Formula & Functional & Remark & Result \\
\hline
cubic KCl(100) on a chalcopyrite CaGeN2(100) substrate & r²SCAN+rVV10 & - & ideal work of separation (W_sep) 0.573 J m⁻²; smallest cross-interface atomic separation 2.64 Å; interface dipole -1.14 eV \\
rutile RuO2(100) on a hcp Er(0001) substrate & r²SCAN+rVV10 & - & ideal work of separation (W_sep) 7.94 J m⁻²; smallest cross-interface atomic separation 2.05 Å; work function difference (RuO2 minus Er) 2.41 eV \\
cubic BaSnO3(100) on a tetragonal Sr4As2O(001) substrate & r²SCAN+rVV10 & - & ideal work of separation (W_sep) 2.21 J m⁻²; smallest cross-interface atomic separation 2.48 Å; interface dipole 0.429 eV \\
I4/mcm Ta2B(001) on Pnma SrZrO3(010) & r²SCAN+rVV10 & this method failed a lab check: work of separation & ideal work of separation (W_sep) 2.39 J m⁻² \\
cubic CsF(100) on a cubic PbS(100) substrate & r²SCAN+rVV10 & - & ideal work of separation (W_sep) 0.400 J m⁻²; smallest cross-interface atomic separation 3.01 Å; interface dipole -1.55 eV \\
cubic NaCl(100) on a cubic SrTiO3(100) substrate & r²SCAN+rVV10 & - & ideal work of separation (W_sep) 1.10 J m⁻²; smallest cross-interface atomic separation 2.53 Å; interface dipole 0.293 eV \\
fcc Au(100) on a cubic BaS(100) substrate & r²SCAN+rVV10 & this method failed a lab check: work of separation & ideal work of separation (W_sep) 0.886 J m⁻² \\
Ir(001)/polar orthorhombic hafnia-structured HfO2(210) & r²SCAN+rVV10 & this method failed a lab check: a work of adhesion's change between two substrates & separation work 2.05 J m⁻²; min(W_sep, 2γ_metal) 2.05 J m⁻²; angle of contact 115 ° \\
rutile RuO2(110) on a β-WP2(010) substrate & r²SCAN+rVV10 & - & ideal work of separation (W_sep) 1.83 J m⁻²; smallest cross-interface atomic separation 1.57 Å; work function difference (RuO2 minus WP2) 0.499 eV \\
I4/mmm Pt2Si(112) on Pnma CaZrO3(100) & r²SCAN+rVV10 & this method failed a lab check: work of separation & ideal work of separation (W_sep) 1.47 J m⁻² \\
cubic ScS(100) on a cubic ZrC(100) substrate & r²SCAN+rVV10 & - & ideal work of separation (W_sep) 1.16 J m⁻²; smallest cross-interface atomic separation 2.30 Å; work function difference (ScS minus ZrC) -1.17 eV \\
cubic YB12(110) on a cubic ZnS(110) substrate & r²SCAN+rVV10 & this method failed a lab check: work of separation & ideal work of separation (W_sep) 1.60 J m⁻² \\